First-principles data

crystal & space group & functional & B/G & speed of sound (longitudinal) [km s⁻¹] & speed of sound (transverse waves) [km s⁻¹] & average sound velocity [km s⁻¹] & Debye characteristic temperature [K] & minimum lattice thermal conductivity κ_min [W m-1 K-1] \\
\hline
Sr7CaRh2O12 & R32 & r2SCAN meta-GGA & 1.85 & 5.83 & 3.27 & 3.63 & 444 & 1.2 \\